DFT results

crystal & space group & case & theory & remark & result & measured \\
\hline
Ga2InLuO6 & P-3m1 & in the unit cell of ScInGa2O6 & MACE-MPA-0 (machine-learned potential) & - & shear modulus (Hill average) 76.62 GPa; Young's modulus (Hill average) 202.5 GPa; elastic constant C11 274.4 GPa; elastic constant C12 153.4 GPa; elastic constant C13 142.4 GPa; elastic constant C33 277.1 GPa & - \\
GaInS2 & P-6m2 & - & PBE+D3(BJ) & - & hole mass (harmonic mean over directions) 0.358 m_e & - \\
cubic CsPbF3 & Pm-3m & - & RPBE+D3 & - & electron effective mass 0.42 electron masses & - \\
yttrium tantalate & Cmmm & - & PBEsol & without LO-TO splitting & highest zone-center phonon 803 cm⁻¹ & YTaO4 (M fergusonite (monoclinic)): highest zone-centre phonon 825 cm⁻¹ (Raman-active modes only, Raman spectroscopy) \\
SnCdSTe & R3m & - & MACE-MPA-0 (machine-learned potential) & without LO-TO splitting & highest zone-center phonon 155 cm⁻¹ & - \\
NbP & P63/mmc & started as wurtzite & r²SCAN & - & density of states within about 0.2 eV of the Fermi level 0.485 states/eV per atom; mean Fermi velocity 4.528 10⁵ m/s & - \\
InZn2Sc3O8 & Cm & (010) plane strained biaxially by +1.5% & PBE & - & electron effective mass 0.32 electron masses & - \\
alpha-sodium disulfide & - & (0001) in-plane biaxial strain of +2.4%, no out-of-plane cell relaxation & PBEsol & - & hole mass (harmonic mean over directions) 1.081 m_e & - \\
CuPt3 & Pmmm & P = 5 GPa & PET-MAD-S 1.6 (machine-learned potential) & - & volume 14 Å³ per atom & - \\
rhombohedral bismuth ferrite & - & (0001) plane strained biaxially by +1.5% & PBE+U & - & magnetic moment 0.0 μB per atom & BiFeO3 (perovskite): saturation moment per atom 0.01 μB (in a saturating field, 5 K, weak ferromagnetism of canted antiferromagnet, epitaxial film, SQUID magnetometry) \\
AlZnMn2 & P4/mmm & [001] axis strained uniaxially by +1.6% & PBE & - & density of states within about 0.2 eV of the Fermi level 0.684 states/eV per atom; mean Fermi velocity 3.782 10⁵ m/s; spin polarisation near the Fermi level -45.55 %; largest spin moment on one atom 2.557 μB & - \\
TiTaW2Mo4 & P4/mmm & +0.75% biaxial strain in the (001) plane & PBEsol & - & lattice constant a 4.489 Å; lattice constant c 6.257 Å; density 12.91 g/cm³; mean distance to the nearest neighbour 2.733 Å; shortest distance from Mo to its first shell of neighbours 2.730 Å; longest distance from Mo to its first shell of neighbours 2.741 Å & - \\